Calculated properties

DFT-r2SCAN predicts that the (3 3 1) surface of Os2NbGa (Fm-3m) has an E_surf of 2.88 J/m^2.
r2SCAN+rVV10 gives the (1 0 0) surface of BeCdGe2As4 (I-4) an E_surf of 0.75 J/m^2.
r2SCAN+rVV10 predicts that the (2 1 0) surface of spinel magnesium indium sulfide has an E_surf of 0.72 J/m^2.
r2SCAN+rVV10 gives the (0 0 1) surface of Ba2CuO3 (Immm) an E_surf of 0.61 J/m^2.
DFT-r2SCAN predicts that the (0001) surface of Al6C3N2 (R-3m) has an E_surf of 0.94 J/m^2.
DFT-r2SCAN predicts that the (1 0 0) surface of ordered Cd0.5Zn0.5Se (P-4m2) has an E_surf of 0.38 J/m^2.
DFT-r2SCAN predicts that the (01-11) surface of ZrTi3As4 (P3m1) has an E_surf of 1.29 J/m^2.
DFT-r2SCAN predicts that the (0 0 1) surface of FeCuGa (P4/nmm) has an E_surf of 1.53 J/m^2.
DFT-r2SCAN predicts that the (3 2 1) surface of BaMg11 (I41/amd) has an E_surf of 0.78 J/m^2.
DFT-r2SCAN gives the (110) surface of B2 PdBe (Pm-3m) an E_surf of 1.79 J/m^2.
r2SCAN+rVV10 gives the (2 0 1) surface of InSn3Bi (P21/m) an E_surf of 0.44 J/m^2.
r2SCAN+rVV10 predicts that the (2 2 1) surface of ThRu3C (Pm-3m) has an E_surf of 2.66 J/m^2.